Calculated properties

Formula; Theory; Surface energy [J/m2]
rhombohedral CsGeBr3(01-15) surface; r²SCAN+rVV10; 0.21